Computed values

gas-phase dissociative ionization e⁻ + S(OH)(OEt) → S(OH) + OEt⁺ (rearranged) + 2 e⁻
functional: CCSD(T)//ωB97X-D3(BJ)
remark: not checked against measurements
thermodynamic energy threshold E_thr at 0 K: 9.09 eV

gas-phase dissociative electron attachment e⁻ + CH2NHMe → NHMe + CH2⁻, parent molecule: methylaminomethyl radical
functional: B2GP-PLYP-D3(BJ)//ωB97X-D3(BJ)
remark: not checked against measurements
thermodynamic energy threshold E_thr at 0 K: 3.64 eV

the gas-phase dissociative electron attachment e⁻ + HfCp(OMe)3 → HfCp(OMe)2⁻ + OCH3
functional: B2GP-PLYP-D3(BJ)//ωB97X-D3(BJ)
remark: not checked against measurements
thermodynamic energy threshold E_thr at 0 K: 4.83 eV

Br⁺ fragment ion production via e⁻ + SiOClBr → SiOCl + Br⁺ + 2e⁻ in the gas phase
functional: CCSD(T)//ωB97X-D3(BJ)
remark: not checked against measurements
thermodynamic energy threshold E_thr at 0 K: 15.26 eV

gas-phase DI process e⁻ + Co(CO)3(NO) → 2e⁻ + Co(CO)2(NO)⁺ + CO
functional: PBE0-D3(BJ)//ωB97X-D3(BJ)
remark: not checked against measurements
thermodynamic energy threshold E_thr at 0 K: 9.02 eV

the gas-phase dissociative ionization e⁻ + Ga(OEt) → Ga + OEt⁺ (rearranged) + 2 e⁻
functional: B2GP-PLYP-D3(BJ)//ωB97X-D3(BJ)
remark: not checked against measurements
thermodynamic energy threshold E_thr at 0 K: 10.43 eV

O⁺ fragment ion production via e⁻ + Nb(O)H3 → NbH3 + O⁺ + 2e⁻ in the gas phase
functional: PBE0-D3(BJ)//ωB97X-D3(BJ)
remark: not checked against measurements; a structure keeps a stray imaginary mode
thermodynamic energy threshold E_thr at 0 K: 21.54 eV

reaction MoOCl2(g) + e⁻ → MoOCl⁺(g) + Cl(g) + 2e⁻
functional: B2GP-PLYP-D3(BJ)//ωB97X-D3(BJ)
remark: not checked against measurements
thermodynamic energy threshold E_thr at 0 K: 12.65 eV

the gas-phase dissociative ionization e⁻ + Ru(allyl)Cl(CO)3 → Ru(allyl)(CO)3 + Cl⁺ + 2 e⁻
functional: B2GP-PLYP-D3(BJ)//ωB97X-D3(BJ)
remark: not checked against measurements
thermodynamic energy threshold E_thr at 0 K: 16.35 eV

the gas-phase dissociative electron attachment e⁻ + RhO(OH)2 → RhO(OH) + OH⁻
functional: CCSD(T)//ωB97X-D3(BJ)
remark: not checked against measurements; some of this molecule's thresholds have a large triples correction
thermodynamic energy threshold E_thr at 0 K: 1.34 eV

dissociation of gas-phase GaCl2(OH2) on electron capture into neutral Cl and a loose fragment complex of overall formula GaCl(OH2)⁻
functional: B2GP-PLYP-D3(BJ)//ωB97X-D3(BJ)
remark: not checked against measurements
thermodynamic energy threshold E_thr at 0 K: 2.00 eV

the gas-phase dissociative ionization e⁻ + MoF2(OH) → MoF2 + OH⁺ + 2 e⁻
functional: r²SCAN-D4//ωB97X-D3(BJ)
remark: not checked against measurements
thermodynamic energy threshold E_thr at 0 K: 17.39 eV